crystal; functional; remark; activation barrier from the separately adsorbed reactants [eV]
the reaction CH2CHCCH2* + O* → CH2CCHCH* + OH* on Rh(111); optB88-vdW//rev-vdW-DF2; the same calculation in rev-vdW-DF2 missed its lab check; 1.57
elementary step CH3C(CH2)O* + O* → CH2C(CH2)O* + OH* on Ru(10-15); r2SCAN+rVV10//rev-vdW-DF2; "the same calculation in rev-vdW-DF2 missed its lab check; the barrier may be too low, as DFT didn't follow the whole path"; 1.42
elementary step CH2C(O)CHC(C)O* + O* → CH2C(O)CC(C)O* + OH* on Mo(321); optB88-vdW//rev-vdW-DF2; the same calculation in rev-vdW-DF2 missed its lab check; 1.73
elementary step Ir(CH2CHCH2)(CO)3* + O* → Ir(CH2CHCH2)(CO)2* + CO2* on Ir(211); r2SCAN+rVV10//rev-vdW-DF2; "the same calculation in rev-vdW-DF2 missed its lab check; a lower path, on which other bonds change too, may exist; the barrier may be far too high, as the path may not begin at the reactant's lowest pose; only an estimate, as no saddle converged"; 1.91